At the PBE+D3(BJ) level, a neutral vacant N site (Vac_N) (site 2 of 4) in GeSi2N4 [P2_1/m, monoclinic] (28 atoms/cell) (remark: doubtful) shows a total magnetic moment per cell of 0.500 μ_B and a maximum site-projected spin moment of 0.115 μ_B.